## 2H-LiTaS$_{2}$ (P6$_{3}$/mmc), uniaxial strain ∥ [1$\bar{1}$00]: -1%
HSE06@PBE results
calculated band gap: 1.09 eV